Computed values

[harmonic transition-state theory on RPBE//rev-vdW-DF2] reaction Al(dmap)(CH3)* → Al(dmap)* + CH3* on Al-terminated NiAl(100), dmap: 1-dimethylamino-2-propoxide (remark: no saddle was found on the path): base-10 logarithm of the forward reaction rate constant in s⁻¹ at 200 °C = 9.0, base-10 logarithm of the forward reaction rate constant in s⁻¹ at 300 °C = 9.7, base-10 logarithm of the forward reaction rate constant in s⁻¹ at 400 °C = 10.2, common logarithm of the rate constant of the back reaction in s⁻¹ per site, at 300 °C and unit coverages = 5.0
[harmonic transition-state theory on RPBE//rev-vdW-DF2] H abstraction, Mo((CH₃)₃CN)2(N(CH₃)₂)2(ads) → Mo((CH₃)₃CN)2(CH₃NCH₂)(N(CH₃)₂)(ads) + H(ads), on Mo(321) with 5.4 Si atoms/nm² preadsorbed, 1.67 nm² cell (remark: may be too fast, as any rise to the separated fragments isn't counted; the reactant is unbound in this method, so this means little): base-10 logarithm of the forward reaction rate constant in s⁻¹ at 200 °C = 9.1, base-10 logarithm of the forward reaction rate constant in s⁻¹ at 300 °C = 9.9, base-10 logarithm of the forward reaction rate constant in s⁻¹ at 400 °C = 10.5
[harmonic transition-state theory on optB88-vdW//rev-vdW-DF2] cyclo[C(CH₃)N(CH₃)SiHN(CH₃)]* ring-opening to SiHN(C(CH₃)(NCH₃))(CH₃)* over Ni(111) (remark: the same calculation in rev-vdW-DF2 missed its lab check on barriers; a lower path, on which other bonds change too, may exist): base-10 logarithm of the forward reaction rate constant in s⁻¹ at 200 °C = 10.0, base-10 logarithm of the forward reaction rate constant in s⁻¹ at 300 °C = 10.5, base-10 logarithm of the forward reaction rate constant in s⁻¹ at 400 °C = 10.8, log10(k_rev/s⁻¹) at 300 °C = 6.9
[harmonic transition-state theory on rev-vdW-DF2] the reaction HfCpCl3* + H* → HfCl3* + CpH* on Si-terminated HfSi(210) (axes b < c < a) (remark: this method missed its lab check on barriers; only an estimate, as no saddle converged): log10 of the forward reaction rate per site in s⁻¹ at unit coverages and 200 °C = -11.8, log10 of the forward reaction rate per site in s⁻¹ at unit coverages and 300 °C = -7.5, log10 of the forward reaction rate per site in s⁻¹ at unit coverages and 400 °C = -4.5, common logarithm of the rate constant of the back reaction in s⁻¹ per site, at 300 °C and unit coverages = -2.2